First-principles data

- calcium cadmium phosphide CaCd2P2 [#164], -1% biaxial strain in the (0001) plane: DFT-PBEsol lattice parameter along the a axis 4.210 Å, lattice constant c 6.979 Å, mass per unit volume 5.067 g/cm³, mean distance to the closest neighbouring atom 2.655 Å, shortest bond length from Cd to its first coordination sphere 2.583 Å, maximum distance from Cd to its first-shell neighbors 3.091 Å; vs expt.: unstrained CaCd2P2 (CaAl2Si2 type, P-3m1): a = 4.277, c = 7.031 Å (X-ray diffraction), density 4.87 g/cm³ (X-ray density, X-ray diffraction)
- niobium antimonide Nb3Sb2 [#166], at 1 GPa: DFT-r2SCAN lattice parameter along the a axis 5.837 Å, lattice constant c 21.60 Å, mass per unit volume 8.166 g/cm³, mean distance to the closest neighbouring atom 2.869 Å, shortest bond length from Sb to its first coordination sphere 2.871 Å, maximum distance from Sb to its first-shell neighbors 2.999 Å
- SnGe5Se12 [#5], +2% uniaxial strain along [100]: DFT-r2SCAN lattice parameter along the a axis 12.70 Å, length of lattice vector b 7.285 Å, lattice constant c 13.66 Å, mass per unit volume 4.237 g/cm³, mean distance to the closest neighbouring atom 2.380 Å, shortest bond length from Sn to its first coordination sphere 2.550 Å
- Cd3Zn3SeTe5 [#156]: DFT-r2SCAN lattice parameter along the a axis 4.412 Å, lattice constant c 21.96 Å, mass per unit volume 5.609 g/cm³, mean distance to the closest neighbouring atom 2.677 Å